{"compound": "rhombohedral TbC₃O₆H₃", "space_group": "R3m", "system": "neutral hydrogen vacancy (VH), 26-atom supercell", "method": "PBEsol", "mean outward shift of the defect site's first shell of neighbours [Å]": 0.055, "largest shift of a host atom [Å]": 0.100}
{"compound": "CdHg5Te6", "space_group": "Pm", "system": "neutral Cd-on-Hg antisite (site 2 of 5), 24-atom cell", "method": "r2SCAN", "mean outward shift of the defect site's first shell of neighbours [Å]": -0.004, "largest shift of a host atom [Å]": 0.005}
{"compound": "hexagonal UFe₃B₂", "space_group": "P6/mmm", "system": "neutral uranium vacancy (VU), 36-atom supercell", "method": "PBEsol", "mean outward shift of the defect site's first shell of neighbours [Å]": -0.026, "largest shift of a host atom [Å]": 0.285}
{"compound": "tetragonal Ag₂ZnSiTe₄", "space_group": "I4̄2m", "system": "neutral silver vacancy (VAg), 32-atom supercell", "method": "r2SCAN", "mean outward shift of the defect site's first shell of neighbours [Å]": -0.205, "largest shift of a host atom [Å]": 0.217}